crystal & system & functional & remark & solute binding energy at the most stable site relative to a substitutional site in bulk Si, negative if bound [eV] \\
\hline
As substituting for Si at the Σ7 (321)[-111] symmetric tilt grain boundary in diamond-cubic Si & defect charge 0, 1 atom per 1.66 nm² of GB plane & HSE06 & not checked against measurements & -0.50 \\